First-principles data

formula	space group	case	functional	change in the cell's net magnetic moment due to a single hydrogen interstitial [Bohr magnetons]	decrease in total magnetic moment on adding one H atom [Bohr magnetons]
Fe13Si3	No. 221	H interstitial defect (H_i)	r2SCAN	0.06	-0.06